First-principles data

Si(100)-(2×1), with one H on each dimer atom, band of the umbrella of CH3 bonded to Al (2 modes per cell) at the reacting site after the step Si-H* + AlMe3 → Si-AlMe2* + CH4, 1.2 nm² cell / PBEsol (remark: the product may have lower forms) / harmonic band position averaged over modes with intensities as weights: 1145 cm^-1
amorphous Al₂O₃ with 7.2 OH/nm², band of the O-H stretch of OH bonded to two Al (the 3rd highest in wavenumber of 3 such; one mode per cell), simulation cell of 1.1 nm² / r²SCAN+rVV10 (remark: such values missed their lab check in r2SCAN+rVV10; one small patch, and a learned potential made the glass) / harmonic wavenumber: 3562 cm^-1 / fundamental frequency in the Morse oscillator model: 3360 cm^-1 / harmonic wavenumber ν̃ of the deuterated analogue (D instead of H): 2592 cm^-1
quartz (SiO₂) (P3₂21), F–vacancy complex (F(O)–V(Si)), charge -1, C1 symmetry, local vibrational mode: the 2nd highest of 2, mainly a stretch of Si-F, in a phonon gap / RPBE at r²SCAN's lattice (remark: its lab check passed, but had no case like this) / harmonic wavenumber: 925 cm^-1
(0001) face of beta-Si₃N₄ carrying 6.0 NH₂ sites and 6.0 NH sites per nm², band of the N-H stretch of weakly hydrogen-bonded NH bonded to two Si (one mode per cell) at the reacting site after the step N-H* + SiH3(NiPr2) → N-SiH3* + HNiPr2, simulation cell of 1.5 nm² / r²SCAN+rVV10 (remark: such values missed their lab check in r2SCAN+rVV10; the product may have lower forms) / harmonic wavenumber: 3466 cm^-1 / harmonic wavenumber ν̃ of the deuterated analogue (D instead of H): 2531 cm^-1
hydroxylated monoclinic HfO₂(1̄11) with terminal and bridging OH densities of 2.3 and 2.3 nm⁻² respectively, band of the bend of OH bonded to Hf (one mode per cell) at the reacting site before the step O-H* + ZnEt2 → O-ZnEt* + C2H6, simulation cell of 1.3 nm² / PBEsol (remark: such values missed their lab check in r2SCAN+rVV10) / harmonic wavenumber: 686 cm^-1
ordered Hf₀.₅Zr₀.₅O₂ (Pc), C–Si complex (C(O)–Si(Hf)), polar orthorhombic phase, Hf and Zr in alternate (001) planes, charge +4, at a 4-fold site of O, C1 symmetry, local vibrational mode: the 2nd highest of 5, mainly a stretch of O-C / PBEsol at r²SCAN's lattice (remark: its lab check passed, but had no case like this) / harmonic wavenumber: 1380 cm^-1
4H-SiC, N–O complex (Nᵢ–Oᵢ), 4H polytype, charge +1, Cs symmetry, further mode above the host's phonon bands: the only one, largest on a C with 4 Si as neighbours / r2SCAN / harmonic wavenumber: 997 cm^-1